Calculated properties

low-density amorphous structure of InGaZnO4 at 5.24 grams per cubic centimetre, Zn atom (neighbours O at 1.89, 1.95, 1.97 and 2.03 Å; nearest metal Ga at 2.88 Å; 3.46 Å from the defect) at an O vacancy (charge +2; the missing O was bonded to 2 Ga and 1 Zn; nearest metals Ga at 2.2 Å, Zn at 2.3 Å, Ga at 2.6 Å, Zn at 3.0 Å and Ga at 3.3 Å) by r²SCAN (remark: not checked against measurements; a learned potential made the glass; the structure isn't a minimum in HSE06; includes a lasting rearrangement of the glass; without the cell's charged background, about 0.2 eV higher per unit of positive charge; with the core hole its sign may differ) -> initial-state Zn 1s core-level binding energy shift relative to the Zn average in the defect-free film -0.35 eV, Zn 1s binding energy shift in the initial-state approximation, relative to the same atom without the defect -0.30 eV
polar orthorhombic (Pca21) HfO2 with Ba on 3.12% of the cation sites and compensating vacancies on 1.56% of the O sites, (001) film at +1% biaxial strain, one quasi-random Hf31BaO63 cell, single domain, axis 1 the long one and 3 along the polarization as counted from fluorite by LDA (remark: not checked against measurements) -> elastic constant C11 366 GPa, elastic constant C22 371 GPa, elastic constant C33 361 GPa, elastic constant C23 119 GPa, elastic constant C13 112 GPa, elastic constant C12 132 GPa
low quartz (SiO2), complex formed by a C-for-O substitution and a C-for-O substitution, charge +1, spin 1/2, about C1 symmetry, nucleus: Si with 3 O at 1.59 to 1.60 Å and 1 C at 1.88 Å, 3.08 Å from the atom with the most spin by DD-PBE0 on HSE06 geometries (remark: this charge is never the stable one; the isotropic part lacks core polarization) -> A_iso(²⁹Si) -88.7 MHz, axial spin-dipolar term b of the ²⁹Si A-tensor (A∥ = a_iso + 2b) -8.16 MHz
Al(CH3)2Br* -> Al(CH3)2* + Br* on γ-TiAl(110) with Al termination by rev-vdW-DF2 -> stretched Al-Br bond length in the TS geometry (bond breaking) 3.13 angstrom, imaginary frequency of the transition state (magnitude, rigid slab) 36 cm-1, net Bader charge of the adsorbate at the transition state -1.24 e, zero-point vibrational energy correction to the forward reaction barrier 0.00 eV
bare (110) face of molybdenum, Mo(CO)6 adsorbed on a full inhibitor layer of 1-hexyne (bound by BuCCH → C6H9* + ½ H2; 5.9 per nm²), less one molecule per cell,, supercell area 1.54 nm², p_gas = 10 Pa by transition-state theory on optB88-vdW//r2SCAN+rVV10 (remark: not checked against measurements; with estimated vibrations) -> lg θeq for molecular adsorption at 250 °C, with no reactions considered -7.5
TiO2 anatase, (001) epilayer with +1% biaxial strain, sp. gr. I41/amd by r2SCAN+rVV10 (remark: not checked against measurements) -> oxygen character of the valence-band-edge states 0.97, Ti contribution to the conduction band minimum 0.98
gas-phase reaction Si(CH2SiMe3)(NMe2)3 → Si(NMe2)3 + CH2SiMe3 by a collision-limit estimate on ωB97M(2)//PBE0-D3(BJ) (remark: not checked against measurements) -> log10 of an upper bound on the high-pressure rate constant in s⁻¹ at 200 °C -21.4, log10 of an upper bound on the high-pressure rate constant in s⁻¹ at 300 °C -13.8, log10 of an upper bound on the high-pressure rate constant in s⁻¹ at 400 °C -8.5
polar orthorhombic (Pca21) Hf0.5Zr0.5O2 with Ce on 6.25% of the cation sites, (111) thin film under +3% epitaxial strain, equal biaxial, one Hf15Zr15Ce2O64 SQS supercell, single-domain, Cartesian 1 along the longest lattice vector of the polar cell, 3 along +P with fluorite as the zero of polarization by r2SCAN+rVV10 (remark: not checked against measurements) -> elastic constant C11 231 GPa, elastic constant C22 354 GPa, elastic constant C33 355 GPa, elastic constant C23 101 GPa, elastic constant C13 52 GPa, elastic constant C12 72 GPa
O on As's site with added H near the interface of Al2O3 on As-terminated In0.5Ga0.5As(001), interface 1 (Al2O3 on the upper As-terminated In0.5Ga0.5As(001) face), 4.4 Å into the In0.5Ga0.5As by HISS (remark: one site in one model; its depth differs with its charge; the same calculation in HSE06 missed its lab check) -> defect transition level (+2/0) above EV of In0.5Ga0.5As 0.39 eV
B19 MgCd, r2SCAN-optimized geometry with lattice parameters b < a < c by r2SCAN with spin–orbit coupling + Boltzmann transport with a constant relaxation time (remark: the same calculation in r2SCAN missed its lab check on Hall coefficients for a constant mean free path) -> ordinary RH (B ∥ a, B → 0, 295 K) 0.344 ×10⁻¹⁰ m³/C, ordinary RH at 295 K (H ∥ b, low-field limit, negative if electron-like) 0.880 ×10⁻¹⁰ m³/C, low-field ordinary Hall coeff. (295 K, B ∥ c, n-type negative) 1.94 ×10⁻¹⁰ m³/C, ordinary Hall coefficient R0 in the weak-field limit at 295 K, averaged over directions (negative for electron-like carriers) 1.06 ×10⁻¹⁰ m³/C
product complex of the gas-phase ligand exchange TiCpCl3 + AlH3 → TiHCpCl2 + AlH2Cl, in the singlet electronic state by ωB97X-D3(BJ) -> length of the Ti–Cl bond that is cleaved in the reaction 4.18 angstrom, titanium-chlorine bond order from Mayer analysis for the bond that the reaction breaks 0.00, length of the Al–H bond that is cleaved in the reaction 3.37 angstrom, aluminum-hydrogen bond order from Mayer analysis for the bond that the reaction breaks 0.00, titanium–hydrogen distance for the bond that the reaction forms 1.64 angstrom, Mayer bond order for the titanium–hydrogen bond established in the course of the reaction 0.89
bare Si(100) p(2×2) surface with tilted dimers, O atom (bonded to C, and to Si of the surface; O-C 1.20 Å, O-surface Si 1.95 Å) of intact adsorbed Cr(CO)6, areal coverage of 0.85 per square nanometer by r2SCAN+rVV10 -> vertical offset Δz from the highest non-H atom of the pre-adsorption surface 1.3 angstrom
adsorbate-free Ir (111) facet, N atom (in C2H6N; bonded to 2 C, and to Ir of the surface) of reacted ZrCp(NMe2)3 (split into C9H17N2Zr (on Ir) and C2H6N (on Ir)), areal coverage of 0.98 per square nanometer by r2SCAN+rVV10 (remark: other products may be lower) -> N-C bond length (min) 1.43 angstrom, longest N-C bond distance 1.44 angstrom, distance from adsorbate N to the bonded surface Ir atom 1.97 angstrom, vertical offset Δz from the highest non-H atom of the pre-adsorption surface 2.1 angstrom
HfCl4 on (2×2)-reconstructed InP(100) with one H per surface P dimer, non-dissociative adsorption, θ = 0.72 nm⁻² by r2SCAN+rVV10 -> shortest adsorbate–surface Hf–P distance 2.65 angstrom, largest change in d(Hf–Cl) from the free to the adsorbed molecule 0.151 angstrom
wurtzite AlN with In on 8.33% of the cation sites, (0001) film at +2% biaxial strain, one quasi-random Al44In4N48 cell by r2SCAN+rVV10 (remark: this method missed its lab check) -> square of the thickness-mode electromechanical coupling factor kt 10.7 %
amorphous indium gallium zinc oxide with an atomic ratio of In:Ga:Zn = 2:2:1, O atom (bonded to 2 In and 1 Ga at 1.83 to 2.24 Å), defect-free, melt-quenched sample 2 by LAK on r2SCAN geometries (remark: such values missed their lab check; a learned potential made the glass; the sign means little, as η is near 1) -> oxygen-17 quadrupolar coupling C_Q 3.49 MHz